DFT results

## Cr2ZrS4 in C2/m, spins ferromagnetic
vdW-DF2 results
magnetic moment: 0.9 μB/atom

## T′-La2CuO4 in I4/mmm, +1.8% shear strain between [001] and [110]
WC results
density of states within about 0.2 eV of the Fermi level: 0.147 states/eV per atom

## WMo2Se2Te4 in P3m1
LDA results
formation energy: -0.4 eV/atom

## CoIr2Mo in Amm2, orthorhombic
MS-B86bl results
density of states within about 0.2 eV of the Fermi level: 0.583 states/eV per atom
spin polarisation near the Fermi level: 17.74 %
largest spin moment on one atom: 1.345 μB

## CaO2 in I4_1/amd, tetragonal
HSE06 results
remark: doubtful: it includes the strain energy of another functional's geometry
energy relative to the I4/mmm structure: 839.7 meV/atom

## Cs2Se5 in C2/m, monoclinic
r²SCAN results
shear modulus (Hill average): 8.26 GPa
Young's modulus (Hill average): 21.10 GPa
Poisson's ratio (Hill average): 0.278
longitudinal speed of sound in a polycrystal: 2.452 km/s
transverse speed of sound in a polycrystal: 1.360 km/s

## Fe2LaMgSb2 in P-3m1, trigonal
PBEsol+SOC results
magnetic moment: 0.6 μB/atom

## OsF6 in P-31m, trigonal
r²SCAN results
magnetic moment: 0.3 μB/atom